First-principles data

| Crystal | Case | Method | Remark | Log10 of the uptake rate on Co(0001) over that on HfO2 (150 °C) | Log10 of the uptake rate on Co(0001) over that on HfO2 (250 °C) | Log10 of the uptake rate on Co(0001) over that on HfO2 (350 °C) |
|---|---|---|---|---|---|---|
| bare Co(0001) vs. a-HfO2 (6.7 OH/nm²) | initial uptake of tetrakis(dimethylamido)hafnium after the inhibitor 3-hexyne (100 Pa; a full layer wherever it stays), precursor at 10 Pa | transition-state theory on r2SCAN+rVV10 (no better than guessing on published processes) | this method missed its lab check on sticking probabilities; first steps on ideal surfaces, not a film's selectivity; one patch of a glass that a learned potential made; this approach missed its lab check on selectivity; uptake on Co(0001) is rough | -27.9 | -24.3 | -21.9 |